Within DD-PBE0 on HSE06 geometries, the Ga_Si-Zr_Si complex in alpha-quartz silica (charge 0, spin 1/2, about C1 symmetry, nucleus: Si with 4 O at 1.60 to 1.62 Å, 3.46 Å from the atom with the most spin) (remark: HSE06, which gave the structure, may spread the hole too far; the isotropic part lacks core polarization) is found to have a Si-29 contact hyperfine constant of 4.44 MHz and a ²⁹Si anisotropic HFCC A_aniso (A∥ = A_iso + 2A_aniso) of -0.44 MHz. H2O2-mediated Sc–O bond scission in the Sc2O3 model cluster Sc(OH)F(H2O)-OSc(OH)2(H2O) in water without cleavage of the etchant's O–O bond (extra explicit waters: 3, etchant: 1 M, path: new group binds to the metal first) was studied in ωB97M-V/SMD//B3LYP-D4 (remark: this method missed its lab check; includes the metal's uptake of water; the metal may hold too few waters; forms with a further bridge, which can be much lower, were left out), where its relative Gibbs energy of the pre-reactive complex (25 °C, separated reactants as zero) equals -76.3 kJ mol⁻¹, its relative Gibbs energy of TS1 (Sc-O formation, 25 °C, separated reactants taken as zero) equals -55.7 kJ mol⁻¹, its Gibbs free energy of the first intermediate (bond intact, new non-water ligand on the metal) relative to the separated reactants at 25 °C equals -86.7 kJ mol⁻¹, its relative Gibbs energy ΔG of INT2 (bond uncleaved, incoming non-water group bound to the metal, 25 °C, separated reactants as zero) equals -89.7 kJ mol⁻¹, its relative Gibbs energy of TS3 (Sc-O scission, 25 °C, separated reactants = 0) equals -46.1 kJ mol⁻¹ and its ΔGPC relative to isolated reactants (T = 25 °C) equals -70.2 kJ mol⁻¹. Within TASK on r²SCAN geometries, GaSb (F-43m) with Bi on 3.12% of the Sb sites (5.5×10²⁰ cm⁻³) (periodic array of neutral dopants, at the undoped r2SCAN+rVV10 lattice, no spin-orbit coupling) (remark: the same calculation in HSE06 missed its lab check) is found to have a calculated bandgap shift upon doping, measured between the host-like band edges of -0.047 eV. Within r²SCAN+rVV10 + harmonic transition-state theory on rescaled rev-vdW-DF2 geometries and vibrations, inward transport of boron atoms at the (110)-oriented rhodium surface (1.6 B atoms/nm², from the lowest-energy site within 2.15 Å below the surface to the lowest-energy site at a depth of 2.15–4.3 Å) (remark: not checked against measurements; a host atom moved far off its site) is found to have a log₁₀[k(200 °C)/s⁻¹] of -10.6, a log₁₀[k(300 °C)/s⁻¹] of -6.6 and a log₁₀[k(400 °C)/s⁻¹] of -3.7. Within r²SCAN+rVV10, the band of the symmetric Si-O stretch of O bonded to Ga and Si (mixed with the Ga-O stretch of O bonded to Ga and Si; one mode per cell) at the reacting site after the step O-H* + O-SiH2(NHtBu)* → (O)2SiH2* + tBuNH2 (earlier: SiH2(NHtBu)2 binds at O-H and loses NHtBu as tBuNH2) on a-InGaZnO4 terminated by OH at an areal density of 6.9 nm⁻² (1.2 nm² surface cell) (remark: not checked against measurements; one small patch, and a learned potential made the glass; the product may have lower forms) is found to have an infrared intensity per cell for polarization perpendicular to the surface of 58 km/mol. A C atom (bonded to 3 H and C; C-C 1.53 Å) of intact adsorbed ZnEt2 on bare β-Si3N4 (10-10) surface (areal coverage of 0.76 per square nanometer) was studied in PBEsol ΔSCF on r²SCAN+rVV10 geometries (remark: its lab check passed, but had no case like this; at best metastable, as a reacted form is lower), where its C 1s BE (vs. E_vac of the adsorbate-free surface, one-point calibration to experiment) equals 289.17 eV. heavily Si-doped InAlP2 (P-4m2) with 3.12% substitution on the In sublattice (3.4×10²⁰ cm⁻³) (atomically ordered alloy, neutral dopants on a regular lattice, r2SCAN cell of the dopant-free crystal) was studied in r2SCAN meta-GGA (remark: not checked against measurements), where its difference in Fermi level depth in the conduction band (with SOC minus without, undoped host, rigid bands, equal electron count) equals 0.023 eV. SiHCl3 adsorbed on Co/Si-terminated CoSi(100) precovered with 20.5 Co per nm² (1.17 nm² cell) was studied in RPBE//rev-vdW-DF2 (remark: the same calculation in rev-vdW-DF2 missed its lab check on clean surfaces; it may split as it lands; a pose with a barely broken bond is lower; an adsorbed state may be short-lived; it binds differently on the clean surface), where its change in adsorbate binding energy from the clean surface (positive = weakened, negative = strengthened) equals 0.34 eV. Within RPBE//r²SCAN+rVV10, the reaction CCTBA → CO* + C11H10Co2O5* (dissociative adsorption) on clean iridium (111) surface (1.02 nm² supercell) (remark: not checked against measurements) is found to have an E_ads before reaction (negative = bound) of 0.65 eV and a reaction energy from separated reactants to product of -0.21 eV. Within B3LYP-D4/C-PCM, the second transition state in the aqueous oxidation of the Si-H bond of Si(SiH3)2(OH)-H (a cluster model of silicon) by H2SO5 (3 further explicit waters, etchant at 1 mol/L, its parts already together, multistep oxidation; at this point: H-O forms, Si-H breaks, O-O breaks and 2 H transfers) is found to have a d(Si–H) for the bond to the leaving group of 1.582 Å and a magnitude of the imaginary wavenumber of 526 cm⁻¹. Within r2SCAN meta-GGA, a F_i center in niobium diboride (NbB2) (P6/mmm, hexagonal) (most stable position, F coordination: 1 B) (remark: the real crystal is probably full of vacancies, unlike this ideal one) is found to have a net Bader charge of fluorine of -0.92 e and a F Bader volume of 7.2 Å³. Within RPBE, Cl2 adsorbed on the bare (111) facet of Ni (coverage 1.20 per nm², reacted: split into 2 × Cl (on Ni), 1 Cl-Cl bond opened) (remark: the same calculation in r2SCAN+rVV10 missed its lab check) is found to have a reactive adsorption energy from the gas (negative if exothermic) of -3.61 eV. Within optB88-vdW//rev-vdW-DF2, the N2H4 + CH3O → CH3OH + NH2NH reaction with all species adsorbed on Hf/N-terminated HfN(100) (remark: the same calculation in rev-vdW-DF2 missed its lab check; a lower minimum lies just before the saddle; the top lies below the separated reactants or products) is found to have an activation energy Ea (reference: reactants adsorbed separately) of 0.66 eV. Interstitial La at the perfect 60° dislocation in Si (Fd-3m) (Burgers vector 1/2⟨110⟩, line along ⟨110⟩, glide plane (111), core structure: glide set, with a 5/7 ring and its core atoms paired along the line, one defect per 15.4 Å of line) was studied in r2SCAN meta-GGA, where its nearest-neighbour distance of La in the bulk, charge state +1 equals 2.91 Å and its net charge on the lanthanum atom from Löwdin population analysis, for the bulk defect with total charge +1 equals 0.60 e. the protonolysis reaction IrF6(g) + CH3SH(g) → Ir(CH3S)F5(g) + HF(g) was studied in PBE0-D3(BJ) on a saddle from the learned potential OrbMol-v2 (remark: not checked against measurements; DFT didn't confirm this saddle; strong spin-orbit coupling is left out), where its transition-state electronic energy relative to the separated reactants (quartet path, step 1 of 2) equals -53.2 kJ/mol. A Ga atom (bonded to 4 O; 2.32 Å from the defect) at interstitial H (charge +1; as a hydroxyl; nearest metals Ga at 2.3 Å, Ga at 2.5 Å, In at 2.8 Å, Ga at 2.8 Å and In at 3.3 Å) in a-InGaO (In:Ga = 1:5) was studied in r2SCAN meta-GGA (remark: such values missed their lab check; a learned potential made the glass; includes a lasting rearrangement of the glass), where its nuclear quadrupole coupling constant C_Q of ⁷¹Ga equals -16.3 MHz and its EFG tensor asymmetry equals 0.53. Within LAK on r²SCAN geometries, an H atom (of a hydroxyl; nearest O at 0.970 and 2.20 Å; its O has Ga at 1.93 Å (which has 5 O), Ga at 1.93 Å (4 O)) at interstitial H (charge +1; as a hydroxyl; nearest metals Ga at 2.5 Å, Ga at 2.5 Å, Zn at 2.9 Å, In at 3.0 Å and In at 4.0 Å) in amorphous In-Ga-Zn oxide (In:Ga:Zn = 1:2:1) (remark: such values missed their lab check, which had only other elements; a learned potential made the glass; includes a lasting rearrangement of the glass) is found to have an electric quadrupole coupling constant C_Q of the ²H nucleus of 0.283 MHz and an EFG tensor asymmetry of 0.09. the reaction HCHO* → CH2* + O* on Al-terminated D023-ZrAl3(110) was studied in RPBE//rev-vdW-DF2, where its reaction barrier measured from the adsorbed reactant equals 0.87 eV and its ETS − E(gas-phase reactant) equals -0.47 eV. Within ωB97X-D3(BJ), the gas-phase oxidative addition Ir(hfac)(CO)2 + HI → IrH(hfac)I(CO)2 (hfac: hexafluoroacetylacetonate) (remark: the path may end in a higher isomer of the product) is found to have a reaction entropy ΔSr (298 K, 1 bar) of -160.3 J/(mol K) and a ΔZPVE from reactants to products of 12.2 kJ mol⁻¹. Within r²SCAN+rVV10, a neutral Se atom on P's site in H-terminated GaP(001)-(2×2) (every dimer bearing a single H, lateral cell area of 1.18 nm²) (remark: includes a rearrangement of the surface) is found to have a mean length of the Se atom's bonds to the host (in the top atomic layer (a covered site)) of 2.53 Å and a mean length of the Se atom's bonds to the host (in the top atomic layer (a threefold site next to one anion)) of 2.41 Å. C on O's site in hexagonal La2O3 (P-3m1) (net spin 0 μB at charge +6 and 1 μB at charge +5, in a metastable form at charge +5) was studied in HISS (remark: it has rearranged away from the named sites; one charge is never the lowest (negative U); an unsure charge correction; the host also self-traps holes; such values missed their lab check), where its vertical emission energy for recombination of a valence band hole with the defect in charge state +5 equals 2.42 eV and its Franck-Condon photoionization energy for hole release from charge +6 equals 4.86 eV. Within DD-r²SCAN, a Co_Sn center in rutile tin dioxide (P4_2/mnm, tetragonal) (overall spin moment 1 μB when the defect charge is 0, 2 μB when it is -1, metastable arrangement when it is -1) (remark: a lower electronic state was found; such barriers missed their lab check, and real ones can be far lower) is found to have a Marcus-theory energy barrier to electron capture, initial charge 0 of 0.45 eV, an Eb,p (classical, CC diagram, q = -1 before capture) of 0.37 eV and a Marcus barrier height for hole trapping at the defect with charge -1 of 0.21 eV. column-ordered wurtzite AlN with dopants occupying complete c-axis columns (Mg on 25% and Hf on 25% of all cation sites) (relaxed lattice, Al24Mg12Hf12N48 simulation cell) was studied in DFT-LDA, where its stiffened longitudinal acoustic velocity along c equals 6.71 km/s. The band of the Al-O stretch of OH bonded to two Al (one mode per cell) at the reacting site after the step O-H* + SiMe3Cl → O-SiMe3* + HCl on hydroxylated α-Al2O3(0001) surface with 15.3 bridging OH groups per nm² (1.4 nm² surface cell) was studied in r²SCAN+rVV10 (remark: the product may have lower forms), where its mean length of the bonds involved in the stretch equals 1.805 Å and its Cartesian IFC between the bonded atoms in the bond direction equals 11.2 eV/Å². A Zn atom (with a share of the trapped electrons; neighbours O at 1.95, 1.99 and 2.04 Å; nearest metal Zn at 2.41 Å; 1.83 Å from the defect) at an O vacancy holding one H (charge -1; as H on metal; the missing O was bonded to 4 Zn; nearest metals Zn at 1.6 Å, Zn at 1.8 Å, Zn at 1.8 Å, Zn at 2.5 Å and Zn at 3.4 Å) in a-GaZnO (Ga:Zn = 1:5) was studied in r2SCAN meta-GGA (remark: such values missed their lab check; a learned potential made the glass; metals trap two of the electrons, and in HSE06 such forms are almost never as stable as charge +1), where its C_Q (e²qQ/h) of ⁶⁷Zn equals 12.5 MHz and its EFG tensor asymmetry equals 0.03. A N_O center in zirconium silicate (ZrSiO4) (I4_1/amd, tetragonal) (charge +3, spin 1, about C1 symmetry, nucleus: Si with 4 O at 1.58 to 1.77 Å, 2.41 Å from the atom with the most spin) was studied in PBEsol on HSE06 geometries (remark: this charge is never the stable one; a lower, rearranged state exists), where its spin-up minus spin-down electron count in the atom's Voronoi cell equals 0.023 electrons. the gas-phase oxidative addition CuCp + SiH4 → CuH(SiH3)Cp was studied in r²SCAN-D4//ωB97X-D3(BJ) (remark: the same calculation in ωB97M-V missed its lab check on transition metals' reaction enthalpies; a species has a lower, rearranged form; a species is a high-lying triplet, not what would really form), where its ΔH_rxn at 298 K equals 88.9 kJ mol⁻¹. Within r²SCAN+rVV10//rev-vdW-DF2, RuOF4* → RuOF3* + F* on Ru(0001) precovered with 11.8 Si/nm² (supercell area of 1.02 nm²) (remark: the same calculation in rev-vdW-DF2 missed its lab check on clean surfaces' barriers; the layer has a lower arrangement that the search missed; the surface itself rearranges; further bonds break past the saddle) is found to have an ETS − E(gas-phase reactant) of -8.17 eV and a change in transition-state energy from the clean surface, with both energies relative to the gas of -3.08 eV. A Zn atom (neighbours O at 1.94, 1.98 and 2.01 Å; H at 1.67 Å; nearest metal Zn at 2.79 Å; 1.67 Å from the defect) at an O vacancy holding one H (charge +1; as H on metal; the missing O was bonded to 1 In and 2 Zn; nearest metals Zn at 1.8 Å, In at 2.0 Å, Zn at 2.6 Å, Zn at 3.4 Å and Zn at 3.4 Å) in amorphous mixed oxide of indium, gallium and zinc in the atomic proportions 2:1:3 was studied in HSE06 ΔSCF on r²SCAN geometries (remark: not checked against measurements; a learned potential made the glass; without the cell's charged background, about 0.2 eV higher per unit of positive charge), where its Zn 2p core-level shift (CLS) from the mean Zn binding energy in the pristine film equals 0.51 eV. Within HSE06 on r²SCAN geometries, an O atom (bonded to 3 In at 2.03 to 2.18 Å) in a-InZnO (In:Zn = 2:1) (quenched, defect-free, sample ID 5) (remark: such values missed their lab check; a learned potential made the glass) is found to have a C_Q(¹⁷O) of 2.86 MHz. Nickel impurity atoms dissolved in hafnium carbide (HfC) (Fm-3m, cubic) (rich limits from the elemental reference phases or the onset of spontaneous vacancy formation, neglecting secondary compound phases) was studied in PBEsol on r²SCAN geometries (remark: the same calculation in r2SCAN missed its lab check), where its equilibrium activation energy Q for diffusion via C vacancies in the Hf-rich limit, measured from its lowest-energy site equals 2.83 eV and its equilibrium activation energy Q for diffusion via C vacancies in the C-rich limit, measured from its lowest-energy site equals 4.05 eV. The band of the symmetric N-C stretch of CH3 bonded to N (one mode per cell) at the reacting site after the step SiMe3(NMe2) → SiMe3* + NMe2* on bare monoclinic HfO2 (-111) slab (1.3 nm² surface cell) was studied in r²SCAN+rVV10 (remark: such values missed their lab check in r2SCAN+rVV10; the product may have lower forms), where its harmonic vibrational frequency equals 883 cm⁻¹ and its harmonic vibrational frequency upon H-to-D isotopic substitution equals 793 cm⁻¹.